Computed values

* antimony substituting for silicon at the Σ5 (310)[001] symmetric tilt grain boundary in fluorite NiSi2, replacing silicon 0.9 Å from the grain-boundary plane, one solute atom for every 0.92 nm²: DFT (r2SCAN) (remark: not checked against measurements) solute segregation energy, referenced to a substitutional site in bulk NiSi2 (negative values favour segregation) -1.14 eV